Computed values

With DFT (r2SCAN), we obtain for Sc₃Ir₂Ga (P4/mmm) an absorption cross section per particle volume (C_abs/V) for a small sphere immersed in water, 400 to 700 nm of 18 μm²/μm³ and an absorption cross section per particle volume (C_abs/V) for a small sphere immersed in water, 700 to 1350 nm of 4.4 μm²/μm³.
With DFT (r2SCAN), we obtain for CaInGa (P6̄m2) an absorption cross section per particle volume (C_abs/V) for a small sphere immersed in water, 400 to 700 nm of 9.2 μm²/μm³ and an absorption cross section per particle volume (C_abs/V) for a small sphere immersed in water, 700 to 1350 nm of 1.4 μm²/μm³.